| formula | space group | system | functional | remark | result | measured |
|---|---|---|---|---|---|---|
| Ba$_{4}$CaO$_{5}$ | I4/m | - | DFT (r2SCAN) | - | Debye temperature Θ$_{D}$ from the average sound velocity 326.3 K | - |
| SrCa$_{2}$Pt$_{9}$ | R$\bar{3}$m | - | DFT-PBEsol | - | volume 18 Å3/atom | - |
| wurtzite MgO | P63mc | - | hybrid DFT (HSE06) | - | calculated energy gap 5.0 eV | MgO (Fm-3m): band gap = 7.7 eV (direct, optical) |
| Mg$_{2}$SiGeP$_{2}$As$_{2}$ | C2 | C2 site ordering, fraction of unlike pairs = 50% | DFT-PBEsol | - | volume 23 Å3/atom | - |
| ScCuOS | R$\bar{3}$m | - | SevenNet-0 (machine-learned potential) | without LO-TO splitting | maximum zone-center phonon frequency (no LO-TO splitting) 490 cm^-1 | - |
| R-Nb2O5 | C2/m | +1.2% uniaxial strain along [001] | DFT-PBEsol | - | m$_{h}$* (harmonic average over directions) 1.958 m_0; strain energy per atom 1.152 meV/atom; uniaxial tensile stress (negative in compression) 2.308 GPa | - |
| LaAu$_{6}$Si$_{2}$ | P4/mmm | biaxially strained by -0.8% in the (001) plane | DFT-PBEsol | - | volume 18 Å3/atom | - |
| CrAsS$_{4}$ | C2/m | initial symmetry C2/m, configuration 2 | PBEsol+SOC | doubtful: it includes the strain energy of another functional's geometry | ΔE relative to C2/m (form 1) -69.32 meV/atom | - |
| Nb$_{3}$As$_{2}$ | P4/m | - | SevenNet-l3i5 (machine-learned potential) | - | single-crystal elastic constant C44 68.02 GPa; VRH Poisson's ratio 0.342; polycrystalline P-wave velocity 5.521 km/s; polycrystalline shear wave velocity 2.704 km/s; Debye temperature Θ$_{D}$ from the average sound velocity 346.7 K | - |
| Na$_{4}$TeO$_{5}$ | I4 | - | HSE06+BSE | - | E$_{b}$ (lowest direct exciton) 2.011 eV; E$_{X}$ (lowest bright state) 2.856 eV | - |
| XeF$_{2}$ | I4/mmm | -1.5% [001] uniaxial strain | DFT (LDA) | - | volume 18 Å3/atom | - |
| CoIr$_{2}$Si$_{4}$ | C2/m | - | PBEsol+DMFT | - | maximum long-time d-shell magnetic moment in the paramagnetic phase 0.238 μB; maximum equal-time d-shell moment 1.335 μB; m*/m$_{band}$ 1.287 | - |